DFT results

We ran the bands' velocities (r²SCAN, with PBEsol's spin-orbit correction) on TaZn₂Ga (#123) and found that its plasma frequency ωp (r²SCAN, with any spin-orbit correction) is 5.30 eV.
When ordered Hf₀.₁₂₅Zr₀.₈₇₅ (#71) is calculated with the bands' velocities (r²SCAN, with PBEsol's spin-orbit correction), the plasma frequency ωp (r²SCAN, with any spin-orbit correction) is 2.73 eV.
When Sc₄Bi₃Se (#65) is calculated with the bands' velocities (r²SCAN, with PBEsol's spin-orbit correction), the plasma frequency ωp (r²SCAN, with any spin-orbit correction) is 3.18 eV.
When ScHf₃ (#63) (spin-orbit: if heavy) is calculated with the bands' velocities (r²SCAN, with PBEsol's spin-orbit correction), the plasma frequency ωp (r²SCAN, with any spin-orbit correction) is 3.23 eV.
We ran the bands' velocities (r²SCAN, with PBEsol's spin-orbit correction) on Th3Ru2Al4 (P-6) and found that its plasma frequency ωp (r²SCAN, with any spin-orbit correction) is 2.27 eV.
We ran the bands' velocities (r²SCAN, with PBEsol's spin-orbit correction) on HfCd (#129) and found that its plasma frequency ωp (r²SCAN, with any spin-orbit correction) is 4.56 eV.
When Nb5W3 (P4/mmm) is calculated with the bands' velocities (r²SCAN, with PBEsol's spin-orbit correction), the plasma frequency ωp (r²SCAN, with any spin-orbit correction) is 6.96 eV.
When InSnTe2 (R-3m) is calculated with the bands' velocities (r²SCAN, with PBEsol's spin-orbit correction), the plasma frequency ωp (r²SCAN, with any spin-orbit correction) is 4.60 eV.
We ran the bands' velocities (r²SCAN, with PBEsol's spin-orbit correction) on Hf₃AlN (#63) and found that its plasma frequency ωp (r²SCAN, with any spin-orbit correction) is 3.82 eV.
When Y₅TeS₅ (#12) is calculated with the bands' velocities (r²SCAN, with PBEsol's spin-orbit correction), the plasma frequency ωp (r²SCAN, with any spin-orbit correction) is 4.03 eV.
We ran the bands' velocities (r²SCAN, with PBEsol's spin-orbit correction) on WNi₉Ga₂ (#123) and found that its plasma frequency ωp (r²SCAN, with any spin-orbit correction) is 2.20 eV.
We ran the bands' velocities (r²SCAN, with PBEsol's spin-orbit correction) on Sr₂PtCu (#11) and found that its plasma frequency ωp (r²SCAN, with any spin-orbit correction) is 3.21 eV.
When Hf₂ZrZnN (#63) is calculated with the bands' velocities (r²SCAN, with PBEsol's spin-orbit correction), the plasma frequency ωp (r²SCAN, with any spin-orbit correction) is 3.72 eV.
When ZrTa₂B₄ (#71) is calculated with the bands' velocities (r²SCAN, with PBEsol's spin-orbit correction), the plasma frequency ωp (r²SCAN, with any spin-orbit correction) is 3.59 eV.
We ran the bands' velocities (r²SCAN, with PBEsol's spin-orbit correction) on Hf₂SbO₂ (#139) and found that its plasma frequency ωp (r²SCAN, with any spin-orbit correction) is 3.17 eV.
When BaHg₂Sn₂ (#129) (spin-orbit: if heavy) is calculated with the bands' velocities (r²SCAN, with PBEsol's spin-orbit correction), the plasma frequency ωp (r²SCAN, with any spin-orbit correction) is 3.80 eV.
When Pt7Cu (Fm-3m) is calculated with the bands' velocities (r²SCAN, with PBEsol's spin-orbit correction), the plasma frequency ωp (r²SCAN, with any spin-orbit correction) is 6.12 eV.
When Lu₂C (#166) is calculated with the bands' velocities (r²SCAN, with PBEsol's spin-orbit correction), the plasma frequency ωp (r²SCAN, with any spin-orbit correction) is 1.99 eV.
When ordered Ta₀.₅Nb₀.₅C (#166) is calculated with the bands' velocities (r²SCAN, with PBEsol's spin-orbit correction), the plasma frequency ωp (r²SCAN, with any spin-orbit correction) is 7.24 eV.
We ran the bands' velocities (r²SCAN, with PBEsol's spin-orbit correction) on Hf₂AlC MAX phase (#194) and found that its plasma frequency ωp (r²SCAN, with any spin-orbit correction) is 4.22 eV.
We ran the bands' velocities (r²SCAN, with PBEsol's spin-orbit correction) on fcc thorium (spin-orbit: if heavy) and found that its plasma frequency ωp (r²SCAN, with any spin-orbit correction) is 6.26 eV.
We ran the bands' velocities (r²SCAN, with PBEsol's spin-orbit correction) on Si₅Te₆ (#166) and found that its plasma frequency ωp (r²SCAN, with any spin-orbit correction) is 2.79 eV.
When Ti7TaC8 (Fm-3m) is calculated with the bands' velocities (r²SCAN, with PBEsol's spin-orbit correction), the plasma frequency ωp (r²SCAN, with any spin-orbit correction) is 4.44 eV.
When Ta₅Ga₂C₃ (#166) is calculated with the bands' velocities (r²SCAN, with PBEsol's spin-orbit correction), the plasma frequency ωp (r²SCAN, with any spin-orbit correction) is 3.04 eV.